DFT results

We ran PET-OMat-S (machine-learned potential) on Mn2HgS3 [Imm2] and found that its compression modulus is 55 GPa.
When Cd4STeSe2 [Pm] is calculated with Stillinger-Weber (force field), the compression modulus is 52 GPa.
When Cd9Zn2HgS12 [Cm] is calculated with Stillinger-Weber (force field), the compression modulus is 64 GPa.
We ran PBEsol on CaSn3Se2S2 [P4/mmm] and found that its compression modulus is 58 GPa.
We ran PET-OMat-S+D3(BJ) (machine-learned potential) on Sn3SSe5 [P31m] and found that its compression modulus is 39 GPa.
We ran r2SCAN on ScAl2InN4 [Pmmm] and found that its compression modulus is 227 GPa.
We ran GFN1-xTB (tight binding) on Ga2PAs [Pmn21] and found that its compression modulus is 63 GPa.
When CsRbI2 [R-3m] is calculated with MACE-MPA-0 (machine-learned potential), the compression modulus is 10 GPa.
We ran MACE-MPA-0 (machine-learned potential) on Mo3IrO8 [P2/m] and found that its compression modulus is 210 GPa.
When orthorhombic perovskite barium metaplumbate is calculated with r2SCAN, the compression modulus is 117 GPa.
When YScN2 [C2/m] is calculated with MACE-MPA-0 (machine-learned potential), the compression modulus is 183 GPa.
We ran PET-MAD-S 1.6+D3(BJ) (machine-learned potential) on GaAlPSb [R3m] and found that its compression modulus is 66 GPa.
We ran PBEsol+U on BaSrHf2O6 [Cmmm] and found that its compression modulus is 162 GPa.
When CsSnI2Cl [P4/mmm] is calculated with optB88-vdW, the compression modulus is 19 GPa.
We ran PET-OMat-S (machine-learned potential) on PtPdNi2Si3Ge [Pm] and found that its compression modulus is 152 GPa.
When Al3InGa2P3As3 [Cm] is calculated with PET-MAD-S 1.6 (machine-learned potential), the compression modulus is 70 GPa.
We ran PBEsol on Sc4As3P [Pm-3m] and found that its compression modulus is 96 GPa.
When NaCdGa2 [Fm-3m] is calculated with MACE-MPA-0 (machine-learned potential), the compression modulus is 33 GPa.
We ran PBE on Na2BaMgN2O8 [P-3] and found that its compression modulus is 69 GPa.
When Cd2Zn3S4Se [R3m] is calculated with PET-OMat-S+D3(BJ) (machine-learned potential), the compression modulus is 64 GPa.
When scandium tantalate (ScTaO4) [C2/m] is calculated with MACE-MPA-0 (machine-learned potential), the compression modulus is 159 GPa.
When Hf3Nb5C7N [Amm2] is calculated with PET-MAD-S 1.6 (machine-learned potential), the compression modulus is 262 GPa.
When BaSrHfTiO6 [F-43m] is calculated with PBE, the compression modulus is 163 GPa.
When face-centered cubic palladium is calculated with PBEsol, the compression modulus is 204 GPa. In the lab, Pd (Fm-3m) shows a bulk modulus of 180.8 GPa (300 K).